An O atom (neighbours Ga at 1.84 Å (which has 4 O), Ga at 1.86 Å (4 O), Zn at 2.07 Å (5 O); H at 2.27 Å; 2.27 Å from the defect) at interstitial H (charge -1; as H on metal; nearest metals In at 1.8 Å, Ga at 1.9 Å, Ga at 2.5 Å, Ga at 2.8 Å and In at 3.8 Å) in amorphous InGaZnO4 (cooled at 3 K/ps) was studied in LAK ΔSCF on r2SCAN geometries (remark: not checked against measurements; a learned potential made the glass; usually not the lowest form at this charge; includes a lasting rearrangement of the glass; without the cell's charged background, about 0.2 eV higher per unit of positive charge), where its core-level O 1s binding-energy shift (relative to its element's mean in the defect-free film) equals -0.10 eV.